Simulation summary

Task: estimate the r2SCAN result for an O atom (bonded to 2 Ga and 1 Zn; 3.26 Å from the defect) at an O vacancy (charge +2; the missing O was bonded to 1 In, 2 Ga and 1 Zn; nearest metals In at 2.4 Å, Ga at 2.5 Å, Zn at 2.5 Å, Ga at 2.7 Å and Ga at 3.3 Å) in underdense amorphous InGaZnO$_4$ of density 5.53 g/cm³ (remark: such values missed their lab check; a learned potential made the glass).
Answer: ¹⁷O quadrupolar coupling constant C_Q 5.50 MHz and electric-field-gradient (EFG) asymmetry η 0.34

Task: estimate the LAK on r2SCAN geometries result for an O atom (bonded to 1 In and 2 Ga at 1.84 to 2.07 Å) (the higher in coupling of 2 such) in non-crystalline In-Ga oxide of metal composition In:Ga = 1:5 (defect-free, quenched sample 1) (remark: such values missed their lab check; a learned potential made the glass).
Answer: ¹⁷O quadrupolar coupling constant C_Q 5.01 MHz

Q: What does HSE06 on r2SCAN geometries give for an O atom (neighbours Ga at 1.86 Å (which has 4 O), In at 2.16 Å (5 O), In at 2.26 Å (6 O); 2.71 Å from the defect) at an O vacancy holding one H (charge -1; as H on metal; the missing O was bonded to 2 In and 2 Ga; nearest metals Ga at 2.0 Å, In at 2.2 Å, In at 2.4 Å, Ga at 2.5 Å and Ga at 3.3 Å) in non-crystalline In-Ga oxide of metal composition In:Ga = 3:1 (remark: such values missed their lab check; a learned potential made the glass; it may ionize in a larger cell; metals trap two of the electrons, and in HSE06 such forms are almost never as stable as charge +1; includes a lasting rearrangement of the glass)?
A: The ¹⁷O quadrupolar coupling constant C_Q is 4.09 MHz and the electric-field-gradient (EFG) asymmetry η is 0.19.

Q: What does LAK on r2SCAN geometries give for an O atom (bonded to 2 Ga and 1 Zn at 1.82 to 1.98 Å) (the higher in coupling of 2 such) in non-crystalline Ga-Zn oxide of metal composition Ga:Zn = 1:1 (defect-free, quenched sample 2) (remark: such values missed their lab check; a learned potential made the glass)?
A: The ¹⁷O quadrupolar coupling constant C_Q is 5.23 MHz.

Task: estimate the LAK on r2SCAN geometries result for an O atom (bonded to 1 In, 2 Ga and 1 Zn at 1.87 to 2.31 Å) in amorphous phase of In-Ga-Zn-O with 2:1:1 cation stoichiometry (defect-free, quenched sample 7) (remark: such values missed their lab check; a learned potential made the glass).
Answer: ¹⁷O quadrupolar coupling constant C_Q 2.79 MHz

Q: What does r2SCAN give for an O atom (bonded to 2 In and 1 Ga; 3.21 Å from the defect) at interstitial H (charge -1; as a hydroxyl; nearest metals Ga at 2.4 Å, In at 2.8 Å, In at 2.9 Å, In at 3.1 Å and Ga at 3.1 Å) in amorphous phase of In-Ga-Zn-O with 3:2:1 cation stoichiometry (remark: such values missed their lab check; a learned potential made the glass; metals trap two of the electrons, and in HSE06 such forms are almost never as stable as charge +1; includes a lasting rearrangement of the glass)?
A: The ¹⁷O quadrupolar coupling constant C_Q is 5.56 MHz and the electric-field-gradient (EFG) asymmetry η is 0.28.

Task: estimate the LAK on r2SCAN geometries result for an O atom (bonded to 2 In and 1 Ga; 2.93 Å from the defect) at an O vacancy (charge 0; the missing O was bonded to 3 In and 1 Ga; nearest metals Ga at 1.5 Å, In at 1.8 Å, In at 2.3 Å, In at 2.8 Å and In at 3.8 Å) in amorphous phase of In-Ga-Zn-O with 4:1:1 cation stoichiometry (remark: such values missed their lab check; a learned potential made the glass).
Answer: ¹⁷O quadrupolar coupling constant C_Q 5.00 MHz

Task: estimate the r2SCAN result for an O atom (bonded to 2 In and 2 Zn; 3.24 Å from the defect) at an O vacancy holding one H (charge +1; as H on metal; the missing O was bonded to 3 In; nearest metals In at 2.1 Å, In at 2.1 Å, In at 2.6 Å, In at 3.3 Å and Zn at 3.5 Å) in amorphous phase of In-Ga-Zn-O with 2:1:2 cation stoichiometry (remark: such values missed their lab check; a learned potential made the glass).
Answer: ¹⁷O quadrupolar coupling constant C_Q 3.43 MHz and electric-field-gradient (EFG) asymmetry η 0.32

Task: estimate the LAK on r2SCAN geometries result for an O atom (bonded to 2 In and 2 Ga at 1.87 to 2.28 Å) in non-crystalline In-Ga oxide of metal composition In:Ga = 1:2 (defect-free, quenched sample 1) (remark: such values missed their lab check; a learned potential made the glass).
Answer: ¹⁷O quadrupolar coupling constant C_Q 2.40 MHz

Task: estimate the LAK on r2SCAN geometries result for an O atom (bonded to 3 Ga and 1 Zn; to 3 Ga without the defect; 3.91 Å from the defect) at an O vacancy (charge +2; the missing O was bonded to 1 Ga and 3 Zn; nearest metals Ga at 2.1 Å, Zn at 2.4 Å, Zn at 2.4 Å, Zn at 2.6 Å and Zn at 2.9 Å) in amorphous phase of In-Ga-Zn-O with 1:3:6 cation stoichiometry (remark: such values missed their lab check; a learned potential made the glass; includes a lasting rearrangement of the glass).
Answer: ¹⁷O quadrupolar coupling constant C_Q 2.74 MHz

Q: What does r2SCAN give for an O atom (bonded to 3 Ga; 2.69 Å from the defect) at an O vacancy holding one H (charge +1; as H on metal; the missing O was bonded to 2 Ga and 2 Zn; nearest metals Ga at 1.9 Å, Zn at 2.0 Å, Zn at 2.3 Å, Ga at 2.4 Å and Ga at 3.2 Å) in non-crystalline Ga-Zn oxide of metal composition Ga:Zn = 5:1 (remark: such values missed their lab check; a learned potential made the glass)?
A: The ¹⁷O quadrupolar coupling constant C_Q is 6.39 MHz and the electric-field-gradient (EFG) asymmetry η is 0.08.

Q: What does LAK on r2SCAN geometries give for an O atom (bonded to 3 Ga; 2.85 Å from the defect) at an O vacancy holding two H (charge +2; as one H on metal and a hydroxyl; the missing O was bonded to 1 In, 1 Ga and 2 Zn; nearest metals Ga at 1.7 Å, Zn at 2.1 Å, Zn at 2.3 Å, In at 2.8 Å and Ga at 3.5 Å) in amorphous In-Ga-Zn oxide (In:Ga:Zn = 1:3:2) (remark: such values missed their lab check; a learned potential made the glass)?
A: The ¹⁷O quadrupolar coupling constant C_Q is 5.82 MHz.